[r2SCAN] Y₂Pd₃Al (P6₃/mmc, hexagonal): absorption cross section per particle volume (C_abs/V) for a small sphere immersed in water, 400 to 700 nm = 19 μm²/μm³, absorption cross section per particle volume (C_abs/V) for a small sphere immersed in water, 700 to 1350 nm = 4.7 μm²/μm³
[r2SCAN] MgAg₄Sn (C2/m, monoclinic): Fermi-level density of states g(EF) in the presence of SOC = 0.25 per eV per atom
[r2SCAN+U+rVV10] KCo₂MnCl₈ (R3̄, rhombohedral): site-projected magnetic moment of Co = 2.61 μB, site-projected magnetic moment of Mn = -4.18 μB
[HSE06] InVF₆ (R3̄, rhombohedral): calculated energy gap = 3.73 eV
[r2SCAN+rVV10] BaGaSbS₄ (P2₁/m, monoclinic): calculated energy gap = 2.46 eV
[r2SCAN+U+rVV10] K₂BeMnCl₆ (R32, rhombohedral): atomic volume = 30.6 Å³ per atom
[r2SCAN] Ba₃W₂O₉ (R3̄m, rhombohedral): number of 5p electrons per barium atom in filled states = 5.9, DOS-weighted average of E − E_VBM over occupied Ba 5p states = -10.32 eV, number of 5d electrons per tungsten atom in filled states = 3.1, DOS-weighted average of E − E_VBM over occupied W 5d states = -3.92 eV, number of 2p electrons per oxygen atom in filled states = 5.0, DOS-weighted average of E − E_VBM over occupied O 2p states = -2.07 eV
[r2SCAN] Cr2RhIr (Cmmm): DOS at the Fermi level = 1.08 per eV per atom
[HSE06] C2H7GdO8S (P-1): calculated energy gap = 6.77 eV
[r2SCAN shifted to the HSE06 gap] ScInSeS (R3m, rhombohedral): long-wavelength index of refraction = 3.00, electronic dielectric constant = 8.99, refractive index n (λ = 589 nm) = 3.48, long-wavelength Δn = 0.105, birefringence value (Δn) at λ = 589 nm = 0.111, threshold energy for direct absorption of 1 per micrometer = 2.55 eV
[r2SCAN] MgAuGe (F4̄3m, cubic): bare intraband plasma frequency ħω_p = 6.53 eV, position of the lowest plasmon resonance = 2.29 eV, width Δ(ħω) of the transparency band above the plasmon = 0.00 eV, plasmonic figure of merit −ε′/ε″ at 633 nm = 1.2, solar energy absorption of an opaque layer = 38 %, VLT (10 nm film) = 64 %
[r2SCAN] HfVN (P4/nmm, tetragonal): DOS at the Fermi level = 0.33 per eV per atom
[r2SCAN+rVV10] Ba4AsOTe (Cmcm): bare intraband plasma frequency ħω_p = 2.03 eV, lowest principal unscreened plasma frequency = 1.48 eV, position of the lowest plasmon resonance = 1.34 eV, width Δ(ħω) of the transparency band above the plasmon = 0.00 eV, solar energy absorption of an opaque layer = 74 %, VLT (10 nm film) = 68 %
[r2SCAN] KCe(NH₂)₄ (C2/c, monoclinic): electron effective mass along the b axis = 0.53 mₑ, electron mass 4° off the a-axis = 0.56 mₑ, me* at 4° from the ab-plane normal = 0.59 mₑ
[r2SCAN] BaIr2AsP (I4mm): ρ × λ (worst axis) = 15.6 ×10⁻¹⁶ Ω m²
[r2SCAN] Y7Ru2Te2 (Imm2), 99Ru Mössbauer spectrum: isomer shift at Ru nuclei with respect to a metallic Ru absorber = 0.16 mm/s, quadrupole coupling eQV_zz at the Ru site = 0.57 mm/s, electric field gradient (EFG) Vzz at ruthenium nuclei = 7.39 ×10²¹ V/m², quadrupole asymmetry parameter for ruthenium = 0.99
[r2SCAN] PdCuAl₃ (P3m1, trigonal): wavelength of the dip in reflectivity = 720 nm, dip reflectivity R_dip = 45 %
[r2SCAN+rVV10] GaTi₂Te₄ (C2/m, monoclinic): closest Ti–Te contact distance = 2.74 angstrom, closest Ga–Te contact distance = 3.01 angstrom
[r2SCAN] CaSi(PO4)2 (P-3): average Ca Bader charge = 1.71 e, average Si Bader charge = 3.38 e, average P Bader charge = 3.91 e, average O Bader charge = -1.61 e
[r2SCAN] CrMnIrGe (F4̄3m, cubic): wavelength of the dip in reflectivity = 420 nm, dip reflectivity R_dip = 45 %
[r2SCAN+U] LiFe(SeO4)Cl (P21/m): closest Se–O contact distance = 1.63 angstrom, closest Fe–O contact distance = 2.00 angstrom, closest Li–O contact distance = 2.10 angstrom, closest Fe–Cl contact distance = 2.43 angstrom
[r2SCAN] Mn₂GaC (R3̄m, rhombohedral): Ga quadrupolar coupling constant CQ (absolute value) = 41.8 MHz, highest zero-field quadrupole resonance frequency of the Ga nuclei = 20.9 MHz, electric field gradient (EFG) Vzz at carbon nuclei = 0.52 ×10²¹ V/m², quadrupole asymmetry parameter for carbon = 0.00
[r2SCAN] Ca2ZrIr4Ge3 (P-4m2): number of 4p electrons per germanium atom in filled states = 3.0, occupied Ge 4p band center relative to the Fermi level = -4.04 eV
[r2SCAN+U] Ta₃V(PO₄)₆ (P1, triclinic): net magnetic moment μ = 0.06 μ_B/atom
[r2SCAN+rVV10] MgBi₂ (I4/mmm, tetragonal): imaginary part of the interband dielectric function at 3 eV = 12, imaginary part of the interband dielectric function at 5 eV = 8.4
[r2SCAN+rVV10 shifted to the HSE06 gap] TlZrPS5 (P-1): n (λ = 589 nm, E at 12° to a) = 2.52, index of refraction at 589 nm for light polarized 22° from the c-axis = 2.64, refractive index at 589 nm nearly normal to the ac plane = 2.73
[r2SCAN] Mo₂Rh₃Pt₃ (P6̄m2, hexagonal): absorption cross section per particle volume (C_abs/V) for a small sphere immersed in water, 400 to 700 nm = 6.1 μm²/μm³, absorption cross section per particle volume (C_abs/V) for a small sphere immersed in water, 700 to 1350 nm = 2.7 μm²/μm³
[r2SCAN] Pd₈Au₂Se (Imm2, orthorhombic): imaginary part of the interband dielectric function at 0.5 eV = 101, imaginary part of the interband dielectric function at 0.75 eV = 74, imaginary part of the interband dielectric function at 1 eV = 49, imaginary part of the interband dielectric function at 1.25 eV = 35, imaginary part of the interband dielectric function at 1.5 eV = 29, imaginary part of the interband dielectric function at 2 eV = 18
[r2SCAN] YbCuBi (P63/mmc): colour parameter L* = 80, a* coordinate in CIELAB color space = -2, CIE 1976 b* coordinate = 1, colour coordinate C* (CIELAB) = 2
[r2SCAN + spin-orbit coupling] RbInAs₂O₇ (P1̄, triclinic): SOC-corrected r2SCAN band gap = 3.62 eV
[r2SCAN] WNi₂Si₃ (Pmc2₁, orthorhombic): real part of the dielectric constant at a wavelength of 633 nm = 9.7, imaginary dielectric function ε2(633 nm) = 17
[r2SCAN+rVV10] In₂BiTe (R3̄m, rhombohedral): electric field gradient (EFG) Vzz at indium nuclei = 0.39 ×10²¹ V/m², quadrupole asymmetry parameter for indium = 0.00, In quadrupolar coupling constant CQ (absolute value) = 7.27 MHz, highest zero-field quadrupole resonance frequency of the In nuclei = 1.21 MHz, electric field gradient (EFG) Vzz at bismuth nuclei = -6.78 ×10²¹ V/m², quadrupole asymmetry parameter for bismuth = 0.00